1. AlBNP (Pmc21), -1.5% biaxial strain in the (100) plane: r²SCAN (remark: without LO-TO splitting) top optical phonon 910 cm-1
2. Ag2Rb2Se4Ti (#21), constrained to the K2Ag2TiSe4 lattice: PBEsol (remark: without LO-TO splitting) top optical phonon 327 cm-1